Calculations on NiPtGe (F-43m) with PET-OMat-S (machine-learned potential) (remark: without LO-TO splitting) yield a highest optical phonon frequency at Γ of 234 cm^-1.
Calculations on La2AlInO6 (P21/c) with r²SCAN yield an ε(0) of 23.